Task: estimate the r²SCAN result for a Ga atom (bonded to 4 O; 2.80 Å from the defect) at an O vacancy holding two H (charge +2; as one H on metal and a hydroxyl; the missing O was bonded to 2 In and 2 Zn; nearest metals Zn at 1.9 Å, In at 2.2 Å, In at 2.2 Å, Zn at 2.6 Å and Zn at 3.5 Å) in amorphous In-Ga-Zn oxide (In:Ga:Zn = 2:1:1) (remark: not checked against measurements; a learned potential made the glass; without the cell's charged background, about 0.2 eV higher per unit of positive charge; with the core hole its sign may differ).
Answer: initial-state Ga 1s core-level shift (CLS) from the mean Ga binding energy in the defect-free film 0.28 eV and Ga 1s binding energy shift without final-state effects, relative to the same atom in the absence of the defect 0.03 eV

Task: estimate the harmonic transition-state theory on r2SCAN+rVV10//rev-vdW-DF2 result for *MoO(OH)Cl₂ + *H → *MoOCl₂ + *H₂O on Mo(111) (remark: the same calculation in rev-vdW-DF2 missed its lab check on barriers; the saddle is only one stage's, and another may be higher; DFT didn't follow the whole path).
Answer: log10 of the site-normalized forward rate constant in s⁻¹ at unit coverages, 200 °C -8.1, log10 of the site-normalized forward rate constant in s⁻¹ at unit coverages, 300 °C -4.4, log10 of the site-normalized forward rate constant in s⁻¹ at unit coverages, 400 °C -1.7 and log10(k_rev/s⁻¹) at 300 °C, per site at unit coverages 5.2

Q: What does transition-state theory on r2SCAN+rVV10 give for the reaction La-O + NH3 → La-NH2 + H-O of one molecule with one La-O bond in a-LaAlO₃ (at a representative 2.45 Å La–O bond, with the attacked La coordinated by 6 O, and the leaving O by 1 Al and 3 La at 99°, 112° and 121° to that bond) (remark: not checked against measurements; a learned potential made the glass; other bonds change too; the attacked bond doesn't fully break; a higher saddle may lie on the way; no tunnelling or back reaction)?
A: The log10(A/s⁻¹) at 25 °C (ZPE term included in A) is 14.2, the log10(A/s⁻¹) at 400 °C (ZPE term included in A) is 13.4 and the log10(A/s⁻¹) at 900 °C (ZPE term included in A) is 13.2.

Task: estimate the HISS result for interstitial molecular O₂ in amorphous InGaZnO₄ (site by a void, relaxed structure for q = 0: triplet O₂, zero metal coordination on each O) (remark: a learned potential made the glass; not checked against measurements, and a related check on crystals missed; one site in one model).
Answer: effective U parameter (correlation energy) 0.97 eV

Task: estimate the PBE0-D3(BJ) result for the gas-phase reaction Al(CH3CH(CH2)CH3)2Cp → AlH(CH3CH(CH2)CH3)Cp + CH3C(CH2)CH3.
Answer: TS imaginary mode frequency (absolute value) 587 cm⁻¹, d_TS(C-H), breaking bond 1.747 angstrom, d_TS(Al-C), breaking bond 2.132 angstrom and aluminum-hydrogen distance in the activated complex (bond being formed) 1.67 angstrom

Q: What does optB88-vdW//r2SCAN+rVV10 give for the reaction O-H* + HfCp(OMe)3 → O-Hf(C5H5)(OMe)2* + MeOH (HfCp(OMe)3 = (cyclopentadienyl)trimethoxohafnium) at a full inhibitor layer of (dimethylamino)trimethylsilane (bound by SiMe3(NMe2) + H* → SiC3H9* + C2H7N; 2.8 per nm²), less one molecule per cell, on a-SiO₂ slab with 4.1 surface OH per nm² (1.45 nm² supercell) (remark: not checked against measurements; one patch of a glass that a learned potential made; the slab has a lower form)?
A: The E_TS relative to the separated reactants is -0.82 eV, the E_a from the adsorbed state is 0.16 eV, the change in transition-state energy on inhibition, inhibited minus uninhibited, most favourable site on each surface is 0.45 eV, the ΔE_rxn (separated reactants → adsorbed products) is -1.36 eV and the ΔE_rxn (separated reactants → separated products) is -0.73 eV.

Task: estimate the r2SCAN-D4//ωB97X-D3(BJ) result for the gas-phase ion-pair formation e⁻ + GaCl2(AsH3) → GaCl2⁻ + AsH3⁺ + e⁻ (remark: not checked against measurements).
Answer: thermochemical threshold E_th(0 K) 7.17 eV

Task: estimate the ωB97M-V//PBE0-D3(BJ) result for the gas-phase reaction cyclo[CH(CH(CH3)2)CH2CH2CH(CH3)CH2CH2] → cyclo[CH(CH3)CH2CH2CHCH2CH2] + CH3CHCH3 (remark: not checked against measurements).
Answer: heat of reaction, ΔH, at 298 K 346.8 kJ mol⁻¹

Q: What does ωB97M-V/SMD//B3LYP-D4 give for the second transition state in the aqueous cleavage of the Ge-Si bond of GeH2(SiH3)-SiH3 (a cluster model of SiGe) by OH⁻ with N(CH3)4⁺ (3 further explicit waters, etchant at 1 mol/L, its parts already together, direct path with no adduct; at this point: H transfer)?
A: The IAO charge on the central Ge atom is 0.62 e and the q_IAO(leaving Si) is 0.02 e.

Q: What does transition-state theory on RPBE with PBEsol's prefactor give for an isolated Rh adatom at an Mg-alloyed A-type step edge on Rh(111) (Mg in alternate edge sites) (remark: the same calculation in r2SCAN+rVV10 missed its lab check on barriers; the adatom is metastable, as it's lower once it enters or rearranges the surface; the added element's arrangement is assumed; the prefactor is assumed, and may be tenfold off)?
A: The Γ_ex per path for step descent at 25 °C is 3.2e+09 s⁻¹, the Γ_ex per path for step descent at 100 °C is 1.2e+10 s⁻¹ and the Γ_ex per path for step descent at 250 °C is 5.3e+10 s⁻¹.

Q: What does rev-vdW-DF2 give for cyclo-[C(CH₂CH₃)CH₂CH₂CH₂CH₂] on Al-terminated RuAl(100)?
A: The shortest C–Al bond length between adsorbate and surface is 2.09 angstrom and the longest intra-adsorbate C-C bond length is 1.56 angstrom.

Q: What does DFT-LDA give for Ga-substituted wurtzite Al₀.₇₅Sc₀.₂₅N (8.33% cation-site substitution) ((0001) film under -2% biaxial strain, one quasirandom Al₃₂Sc₁₂Ga₄N₄₈ supercell, lowest of the unconstrained polarization-reversal paths found, 48 f.u. reversed) (remark: not checked against measurements)?
A: The ferroelectric switching barrier is 89.6 meV per formula unit.

Q: What does CCSD(T)//ωB97X-D3(BJ) give for the gas-phase dissociative electron attachment e⁻ + BMe2F → BMeF + CH3⁻ (remark: not checked against measurements)?
A: The thermochemical threshold E_th(0 K) is 4.45 eV.

Task: estimate the ωB97M-V/SMD//B3LYP-D4 with no outer waters result for the aqueous conversion of [Cu(SO4)(OH)(H2O)3]⁻ (square pyramidal, doublet, ligand bound by 1 sulfuryl O) to [Cu(SO4)(OH)(H2O)2]⁻ (square planar, doublet, ligand bound by 1 sulfuryl O) (balanced by liquid water; ligand, in any protonation state: sulfate) (remark: not checked against measurements).
Answer: standard Gibbs free energy change at 25 °C 5.6 kJ mol⁻¹

Q: What does LAK on r2SCAN geometries give for an O atom (bonded to 2 Ga and 1 Zn; 3.70 Å from the defect) at an O vacancy holding one H (charge -1; as H on metal; the missing O was bonded to 2 Ga and 2 Zn; nearest metals Ga at 1.4 Å, Ga at 1.7 Å, Ga at 2.1 Å, Ga at 3.0 Å and Ga at 3.6 Å) in a-Ga-Zn-O (cation ratio Ga:Zn = 5:1) (remark: such values missed their lab check; a learned potential made the glass; metals trap two of the electrons, and in HSE06 such forms are almost never as stable as charge +1)?
A: The ¹⁷O C_Q is 5.41 MHz.

Q: What does ωB97M-V//ωB97X-D3(BJ) give for dissociative electron ionisation of an isolated SeO₂Cl molecule giving neutral SeOCl, O⁺ and 2 outgoing electrons (remark: not checked against measurements)?
A: The thermochemical threshold E_th(0 K) is 16.07 eV.